Simulation summary

With RPBE, we obtain for La3AlO6 [Cmc21] (remark: doubtful: it includes the strain energy of another functional's geometry) an enthalpy of formation of -3.24 eV/atom.
Calculations on the (11-20) surface of delta-WN [P-6m2] (10.0 Å film) with r2SCAN+rVV10 (remark: doubtful: it includes the strain energy of another functional's geometry) yield a specific surface energy of 2.28 J m-2.
In the lab, the (110) surface of GaP (F-43m) shows a surface energy of 0.94 J/m² ((110) face, fracture energy, fracture experiments). Calculations on a (110)-oriented surface of gallium(III) phosphide (7.7 Å film) with PBEsol+D3(BJ) yield a specific surface energy of 1.14 J m-2.
Calculations on a (010)-oriented surface of SnGeSb2Te5 [Cm] (6.1 Å film) with DFT-PBEsol yield an average distance from each atom to its closest neighbor of 2.776 Å, a slab thickness between the outermost nuclei of 3.736 Å and a minimum distance between any two atoms of 2.679 Å.
With DFT-PBE, we obtain for neutral Al on the Ga site in InGaAl2N4 [Pm] (32-atom cell) a theoretical maximum bandgap in the neighbourhood of the Fermi energy of 1.634 eV and a theoretical energy of the lowest unoccupied state relative to the highest occupied state of 1.634 eV.
With PBE+D3(BJ), we obtain for a (0001)-oriented surface of CaMg2Sb2 [P-3m1] (22.4 Å film) a theoretical VBM–CBM gap of 1.05 eV.
With WC, we obtain for a (10-10)-oriented surface of W2Ta [P-3m1] (7.9 Å film) a mean density of states in a window of roughly ±0.2 eV centred on E_F of 0.975 states/eV per atom.
When the (001) surface of NaCl (Fm-3m) is measured, the surface energy is 0.3 J/m² ((001) face, extrapolated to 0 K, cleavage or contact angle). Calculations on a (001)-oriented surface of table salt (5.6 Å film) with DFT-PBE (remark: doubtful: it includes the strain energy of another functional's geometry) yield a specific surface energy of 0.12 J m-2.
Calculations on an ultrathin sheet of CuSnO2 [P4mm] (2 layers) with rev-vdW-DF2 (remark: doubtful) yield a mean density of states in a window of roughly ±0.2 eV centred on E_F of 0.278 states/eV per atom.
With DFT-PBEsol, we obtain for Ga5PAs2Sb2 [R3m] an atomic volume of 24.4 A^3/atom.
Calculations on a (010)-oriented surface of hafnium titanate [P21/m] (7.3 Å film) with LAK yield an electron affinity of 3.78 eV.
Calculations on a (11-20)-oriented surface of β-sodium disulfide (4.5 Å film) with PET-MAD-S 1.6 (machine-learned potential) yield a specific surface energy of 0.44 J m-2.
With DFT-r2SCAN, we obtain for O substituting for C in TaMoC2 [P-6m2] (1 in 24) a ΔE_sub of -3.94 eV.
With PET-OMat-S (machine-learned potential), we obtain for a (010)-oriented surface of TiMo [Cmme] (9.1 Å film) a specific surface energy of 2.06 J m-2.
Calculations on HfTiCl8 [P-1] with rev-vdW-DF2 yield an atomic volume of 25.7 A^3/atom.
With PET-OMAD-S (machine-learned potential), we obtain for a (110)-oriented surface of zinc-blende ZnS (5.7 Å film) a specific surface energy of 0.54 J m-2.